Calculations on Zr₆Al₂P (P6̄2m) with r2SCAN+D3(BJ) yield a DOS within ~0.2 eV of EF of 0.909 states/eV per atom.
Calculations on VAgGa₂ (P4/mmm) with rMS-RPBEl yield a DOS within ~0.2 eV of EF of 0.441 states/eV per atom.
Calculations on Ba₂ScHfO₆ (Fm3̄m) with r²SCAN yield a DOS within ~0.2 eV of EF of 0.725 states/eV per atom.
Calculations on CaCu₂Au₃ (P6/mmm) with vdW-DF2 yield a DOS within ~0.2 eV of EF of 0.401 states/eV per atom.
With r²SCAN, we obtain for PtInF6 (C2/m) (remark: doubtful: the average over energy may be far from the value at the Fermi level itself, and can even change the other way) a DOS within ~0.2 eV of EF of 0.625 states/eV per atom.
Calculations on Ti₆Ga₂C (P4/mmm) (+2% uniaxial strain along [001]) with r²SCAN yield a DOS within ~0.2 eV of EF of 0.956 states/eV per atom, an energy difference ΔE with respect to the unstrained lattice of 2.861 meV per atom and a σ_uniaxial (tensile > 0) of 2.956 GPa.
Calculations on Ru₂RhNiAl₄ (Pmm2) with optB86b-vdW yield a DOS within ~0.2 eV of EF of 0.233 states/eV per atom.
With GGA-PBEsol, we obtain for La2NiSn3 (Pmm2) (on the lattice of La2NiGe3) a DOS within ~0.2 eV of EF of 0.482 states/eV per atom, a ħω_p (directional average) of 2.579 eV and a product of resistivity and electron mean free path, averaged over directions of 32.16 10⁻¹⁶ Ω m².
With HSE, we obtain for WIr (Cmmm) (on the lattice of VIr) a DOS within ~0.2 eV of EF of 0.516 states/eV per atom and an average Fermi velocity of 5.294 10⁵ m/s.
Calculations on Sc₂ZrAl₆ (P6/mmm) with MS0 yield a DOS within ~0.2 eV of EF of 0.322 states/eV per atom.
Calculations on VSe2 (P42/mnm) with DFT-LDA yield a DOS within ~0.2 eV of EF of 0.919 states/eV per atom, a maximum atom-resolved spin moment of 0.000 μB and a spin polarisation near the Fermi level of 8.25 %.
Calculations on TaTiN (P4/nmm) with r2SCAN-L yield a DOS within ~0.2 eV of EF of 0.832 states/eV per atom.
With GGA-PBEsol, we obtain for Au₂In (Cmcm) (on the lattice of Li2In) a DOS within ~0.2 eV of EF of 0.261 states/eV per atom, a ħω_p (directional average) of 7.800 eV and a product of resistivity and electron mean free path, averaged over directions of 10.28 10⁻¹⁶ Ω m².
Calculations on Y₄AsP₂Se (P2/m) with WC yield a DOS within ~0.2 eV of EF of 0.219 states/eV per atom.
Calculations on CaAg₂La (Fm3̄m) (on the lattice of CaMg2La) with LDA (VWN) yield a DOS within ~0.2 eV of EF of 0.902 states/eV per atom and an average Fermi velocity of 4.002 10⁵ m/s.
Calculations on HfNb2Mn3 (P4/mmm) with LDA (VWN) yield a DOS within ~0.2 eV of EF of 0.791 states/eV per atom and a maximum atom-resolved spin moment of 0.000 μB.
With HSE, we obtain for Y2SbTe (R3m) a DOS within ~0.2 eV of EF of 0.534 states/eV per atom and an average Fermi velocity of 3.972 10⁵ m/s.
With r2SCAN+SOC, we obtain for ScPt6Cu (P4/mmm) a DOS within ~0.2 eV of EF of 0.891 states/eV per atom.
With HSE, we obtain for La₂Al₃Ge (Pmm2) (remark: doubtful) a DOS within ~0.2 eV of EF of 0.321 states/eV per atom.
Calculations on HfZrAg₂Cu₂Al₂ (P4̄m2) with HSE yield a DOS within ~0.2 eV of EF of 0.297 states/eV per atom.
Calculations on Ta₃Nb₅Au₂ (Amm2) with GGA-PBEsol yield a DOS within ~0.2 eV of EF of 0.920 states/eV per atom.
With AM05, we obtain for CaZnSi₂ (R3̄m) (remark: doubtful) a DOS within ~0.2 eV of EF of 0.378 states/eV per atom.
Calculations on Pd₂Cu₃In₃ (P6̄2m) (on the lattice of Pd2Au3In3) with PBEsol+SOC yield a DOS within ~0.2 eV of EF of 0.245 states/eV per atom.
With HSEsol+SOC, we obtain for Ti₂Ta (Cmcm) (on the lattice of Ti2V) (remark: doubtful: the k-mesh, or the interpolation on it, may be too coarse) a DOS within ~0.2 eV of EF of 0.656 states/eV per atom.
Calculations on Sr₂AlO₄ (I4/mmm) with HSE12s (remark: doubtful: the average over energy may be far from the value at the Fermi level itself, and can even change the other way) yield a DOS within ~0.2 eV of EF of 0.695 states/eV per atom.
With GGA-PBEsol, we obtain for tantalum monoxide (P4/nmm) (-1.2% uniaxial strain along [001]) a DOS within ~0.2 eV of EF of 0.589 states/eV per atom, an average Fermi velocity of 4.391 10⁵ m/s, an energy difference ΔE with respect to the unstrained lattice of 1.247 meV per atom and a σ_uniaxial (tensile > 0) of -3.406 GPa.
Calculations on MnCuGa (P6₃/mmc) (+2.4% biaxial strain in the (11-20) plane) with WC yield a DOS within ~0.2 eV of EF of 0.675 states/eV per atom, a spin polarisation near the Fermi level of -41.25 % and a maximum atom-resolved spin moment of 3.266 μB.
Calculations on Pd₅Ni (P4/mmm) with HSE yield a DOS within ~0.2 eV of EF of 0.467 states/eV per atom, a spin polarisation near the Fermi level of -62.23 % and a maximum atom-resolved spin moment of 1.395 μB.
With HISS, we obtain for HfVGa (Imma) a DOS within ~0.2 eV of EF of 0.633 states/eV per atom.
With DFT-LDA, we obtain for CaLaZn₄ (F4̄3m) a DOS within ~0.2 eV of EF of 0.505 states/eV per atom.
With optB88-vdW, we obtain for LaScGa₂ (P4/mmm) (+1% uniaxial strain along [001]) a DOS within ~0.2 eV of EF of 0.626 states/eV per atom, an average Fermi velocity of 3.651 10⁵ m/s, an energy difference ΔE with respect to the unstrained lattice of 0.549 meV per atom and a σ_uniaxial (tensile > 0) of 0.751 GPa.
With rev-vdW-DF2, we obtain for B₃AlPSb₃ (R3m) a DOS within ~0.2 eV of EF of 0.195 states/eV per atom.